DFT results

Compound, Symmetry, System, Theory, Remark, Result
Ge2NiPdPt2Si2, #6, +4.5% shear strain between [100] and [001], AM05, -, density of states within about 0.2 eV of the Fermi level 0.294 states/eV per atom
gamma-TiCu, P4/nmm, -, rSCAN, -, density of states within about 0.2 eV of the Fermi level 0.568 states/eV per atom; mean Fermi velocity 4.065 10⁵ m/s
Ge3MoSi3W2, #107, -, MS2, -, density of states within about 0.2 eV of the Fermi level 0.148 states/eV per atom
TaCoNiSi2, I-4m2, -, GGA-PBE, -, density of states within about 0.2 eV of the Fermi level 0.667 states/eV per atom
HfS6Sr, -, two-dimensional crystal, GGA-PBEsol, -, density of states within about 0.2 eV of the Fermi level 0.312 states/eV per atom
FeB-type HfSi, -, +0.5% uniaxial strain along [100], GGA-PBE, -, "density of states within about 0.2 eV of the Fermi level 0.225 states/eV per atom; energy relative to the unstrained cell 0.246 meV/atom; uniaxial stress, positive in tension 0.887 GPa"
CoFeNa2O4, #164, -, GGA-PBE, doubtful, density of states within about 0.2 eV of the Fermi level 0.358 states/eV per atom; spin polarisation near the Fermi level -9.36 %
A15 HgZr3, -, -, r²SCAN, -, density of states within about 0.2 eV of the Fermi level 0.656 states/eV per atom
Pt3Ru5, #187, "+2.4% biaxial strain in the (0001) plane, other dimensions held", GGA-PBEsol, -, "density of states within about 0.2 eV of the Fermi level 1.175 states/eV per atom; energy relative to the unstrained cell 34.11 meV/atom; mean in-plane stress, positive in tension 15.60 GPa"
ordered Ta0.5Nb0.5N, #51, -0.5% uniaxial strain along [010], PW91, -, density of states within about 0.2 eV of the Fermi level 0.182 states/eV per atom
Hf2NiSi4Ti, #6, +5.4% shear strain between [100] and [010], TPSS, -, density of states within about 0.2 eV of the Fermi level 0.550 states/eV per atom
SSnTe, -, two-dimensional crystal, GGA-PBE, -, density of states within about 0.2 eV of the Fermi level 0.662 states/eV per atom
Mo3S8Ta, -, "two-dimensional crystal, on the lattice of TaMo3Se8", r²SCAN, -, density of states within about 0.2 eV of the Fermi level 0.204 states/eV per atom
AuCa2S4Sb, #47, at 1.5 GPa, GGA-PBEsol, -, density of states within about 0.2 eV of the Fermi level 0.117 states/eV per atom
TaSiCSn, Pmm2, "-1.5% uniaxial strain along [001], other dimensions held", GGA-PBEsol, -, density of states within about 0.2 eV of the Fermi level 0.638 states/eV per atom
NaSbZn, #129, -, LDA (VWN), -, density of states within about 0.2 eV of the Fermi level 0.117 states/eV per atom